Computed values

compound	symmetry	case	theory	remark	result
KO3Br	R3m, #160	(11-20) face, 14.8 Å thick film	PET-OMat-S (machine-learned potential)	-	surface energy 0.11 J m⁻²
CoNiCu	Imm2, #44	(010) face, 3.5 Å thick film	DFT (PBEsol)	-	surface energy 2.37 J m⁻²
Cd3SSeTe	Imm2, #44	(100) face, 4.4 Å thick film	r2SCAN meta-GGA	-	VBM depth below vacuum 5.62 eV
In2AlAs3	Imm2, #44	(010) face, 6.3 Å thick film	WC	-	electron affinity 4.52 eV
NbWTe4	Cm, #8	2D sheet, N = 4 layers	rev-vdW-DF2	-	work function 5.07 eV
monoclinic InSe	C2/m	sheet, 3 layers	PBE0@PBE	-	VBM depth below vacuum 6.11 eV
HfSeTe	P3m1, #156	2D sheet, N = 2 layers	PBE+D3(BJ)	doubtful	work function 4.74 eV
ordered InTe0.25Se0.625S0.125	Pm, #6	-	MACE-MPA-0+D3(BJ) (machine-learned potential)	-	isotropic shear modulus μ (Hill approximation) 13.57 GPa; polycrystalline Young's modulus (Hill) 34.49 GPa; Poisson's ratio νH in the Hill approximation 0.271
ordered GaAs0.75P0.25	P-43m, #215	-	GFN1-xTB (tight binding)	-	incompressibility 60 GPa
indium(III) antimonide	Cmcm, #63	tin substitutional on indium (next to 6 Sb), 1 of 12 replaced	DFT (PBE)	-	ΔE_sub 0.11 eV
ordered Sn0.2Si0.8C	P3m1, #156	germanium substitutional on tin, 1 of 4 replaced	r2SCAN meta-GGA	-	ΔE_sub -1.91 eV
CoAl2	P-3m1, #164	(11-20) face, 4.1 Å thick film	DFT (PBEsol)	-	mean nearest-neighbor separation 2.366 Å; vertical distance between the film's topmost and bottommost nuclei 2.906 Å; minimum interatomic distance 2.177 Å